DFT results

1. monoclinic TaVGe2Si2 in C2/m: r²SCAN average nearest-neighbor distance at the 10-coordinate V site 2.666 Å